Calculated properties

Compound  Space group  Case  Method  Work function [eV]
Fe₂Co  I4/mmm  (213) face  DFT (r2SCAN)  4.14